1. Y₆Sb₅Se [C2/m, No. 12], (010) slab, 19.2 Å thick: r2SCAN average nearest-neighbour interatomic distance 3.018 Å, film thickness (nucleus to nucleus) 17.71 Å, shortest interatomic distance 2.848 Å